Calculated properties

When orthorhombic AgGaOS (space group Pmm2, no. 25) (-2.4% equibiaxial strain in (010)) is calculated with PW91, the calculated electronic band gap is 0.0 eV.
When tetragonal BaHf₂O₆Sr (space group P4/mmm, no. 123) is calculated with PBEsol, the calculated electronic band gap is 3.6 eV.
We ran PBE on WPtPd (space group Imm2) (-2.4% biaxial strain in the (001) plane) and found that its calculated electronic band gap is 0.0 eV.
We ran PBE on rock-salt CdS and found that its calculated electronic band gap is 0.2 eV. Experimentally, CdS (hexagonal, P63mc) has a band gap of 2.42 eV.
We ran HSE06 on Cu3SbS4 (space group I-43m) and found that its calculated electronic band gap is 1.4 eV. As measured, Cu3SbS4 (famatinite, I-42m) has a band gap of 0.74 eV (298 K).
We ran PBE on fluorite-type Al₂Au (-0.75% axial strain in the [001] direction) and found that its calculated electronic band gap is 0.0 eV. When unstrained Al2Au (Fm-3m) is measured, the band gap is 0 eV (a metal, no gap).
When monoclinic Ge₄Ni₃Pt (space group Pm, no. 6) (+1% equibiaxial strain in (100)) is calculated with PBEsol, the calculated electronic band gap is 0.0 eV.
When trigonal Cl₂CuI₂Sb (space group P3m1, no. 156) (external pressure of 3 GPa) is calculated with PBE+D3(BJ), the calculated electronic band gap is 0.0 eV.